With HSE06, we obtain for Li<sub>2</sub>Hf<sub>3</sub>Te<sub>7</sub> (R3) a calculated smallest direct band-gap energy E<sub>g</sub>,dir of 1.01 eV. With HSE06, we obtain for GaZrTe<sub>3</sub> (R-3) a calculated smallest direct band-gap energy E<sub>g</sub>,dir of 1.06 eV and a calculated E<sub>g</sub>^SOC of 0.45 eV. With HSE06, we obtain for Sr<sub>2</sub>CaO<sub>3</sub> (C2/m) a calculated smallest direct band-gap energy E<sub>g</sub>,dir of 5.01 eV and a calculated E<sub>g</sub>^SOC of 4.86 eV. Calculations on La<sub>3</sub>YSe<sub>6</sub> (Ia-3) with HSE06 yield a calculated smallest direct band-gap energy E<sub>g</sub>,dir of 2.76 eV and a calculated E<sub>g</sub>^SOC of 2.65 eV. Calculations on Y<sub>3</sub>NiAl<sub>3</sub>TiO<sub>12</sub> (Ia-3) with HSE06 yield a calculated smallest direct band-gap energy E<sub>g</sub>,dir of 4.09 eV. With HSE06, we obtain for Ba4IrO6 (R-3c) a calculated smallest direct band-gap energy E<sub>g</sub>,dir of 1.53 eV. With HSE06, we obtain for Ga<sub>7</sub>As<sub>3</sub>O<sub>18</sub> (P2/m) a calculated smallest direct band-gap energy E<sub>g</sub>,dir of 2.16 eV and a calculated E<sub>g</sub>^SOC of 2.16 eV. Calculations on Dy<sub>15</sub>AsO<sub>24</sub> (P1) with HSE06 (remark: 4f levels left out) yield a calculated smallest direct band-gap energy E<sub>g</sub>,dir of 4.79 eV and a calculated E<sub>g</sub>^SOC of 4.71 eV. Calculations on RbLiAl<sub>8</sub>V<sub>2</sub>O<sub>18</sub> (P-3m1) with HSE06 yield a calculated smallest direct band-gap energy E<sub>g</sub>,dir of 4.69 eV. With HSE06, we obtain for Hg2Mo3I7Cl (P-1) a calculated smallest direct band-gap energy E<sub>g</sub>,dir of 2.28 eV. Calculations on GeSiSe3 (P21/c) with r²SCAN+D4 yield a calculated smallest direct band-gap energy E<sub>g</sub>,dir of 1.57 eV. With r²SCAN+rVV10, we obtain for Mg4Te3Se (P-4m2) a calculated smallest direct band-gap energy E<sub>g</sub>,dir of 2.76 eV.